| Compound | Case | Functional | Calculated minimum direct band gap [eV] | experiment |
|---|---|---|---|---|
| anatase (TiO₂) | (110) slab, 6.7 Å film | LDA+U | 2.554 | bulk TiO2 (anatase, I41/amd): smallest direct gap = 3.5 eV |